DFT results

Within r2SCAN meta-GGA, NiTiZr2 (space group P4/mmm) is found to have a formation energy per atom of -0.2 eV per atom. Within r2SCAN meta-GGA, NiPtMoW (space group Pmmm) is found to have an e-ph coupling constant of 0.526 and an electron mean free path (EMFP) at 300 K of 5.159 nm. Within DFT-LDA, PtTiS2Se2 (space group P3m1) ([1-100] axis strained by -3%, remaining dimensions unchanged) is found to have a D(E) averaged from about 0.2 eV below to about 0.2 eV above EF of 0.217 states/eV per atom. Within DFT (PBEsol), monoclinic wolframite-type cupric tungstate (+2% equibiaxial strain in (010)) (remark: not the ground state) is found to have a lowest zone-center optical phonon frequency (negative if imaginary) of 90.05 cm⁻¹. Within optB86b-vdW, ordered Mg0.75Zn0.25Te (space group R-3m) is found to have a D(E) averaged from about 0.2 eV below to about 0.2 eV above EF of 0.215 states/eV per atom. Within SOGGA, NiAs-type SnIr (+1.5% equibiaxial strain in (11-20)) is found to have a calculated band gap of 0.0 eV. Within r2SCAN meta-GGA, χ-Co3W (+1.5% equibiaxial strain in (10-10)) is found to have a D(E) averaged from about 0.2 eV below to about 0.2 eV above EF of 0.538 states/eV per atom, a degree of spin polarisation around EF of 13.18 %, a largest local magnetic moment (spin contribution) of 0.892 μB, a strain-induced change in total energy of 7.663 meV atom⁻¹ and a mean in-plane stress (negative in compression) of 7.291 GPa. Within r2SCAN meta-GGA, Ag3NaCl3Br (space group P4/mmm) is found to have a harmonic mean of the directional hole effective masses of 0.599 m₀, a max. Γ phonon freq. (computed cell) of 204.5 cm⁻¹ and an enthalpy of mixing ΔH_mix from the Pm-3m end members Na4Cl3Br and Ag4Cl3Br of 2.743 meV atom⁻¹.